DFT results

Compound  System  Functional  Remark  Shift in C 1s binding energy from that of C bonded to 3 H and Al in dimethylaluminum isopropoxide (DMAI) vapor [eV]
α-cristobalite SiO2(101) with 4.9 single silanols per nm²  C atom (bonded to 3 H and Al; one of 2 alike) of intact adsorbed AlMe2(OiPr), coverage 0.61 per nm²  HSE06 ΔSCF on r²SCAN+rVV10 geometries  not checked against measurements  -0.97